First-principles data

We ran r2SCAN meta-GGA on MgBeSi [P63/mmc] and found that its crystallographic density D_x is 2.19 g/cc, its energy relative to competing phases is 110 meV per atom, its crystal binding energy relative to isolated atoms is 3.38 eV/atom and its density of states at the Fermi level is 0.13 per eV per atom.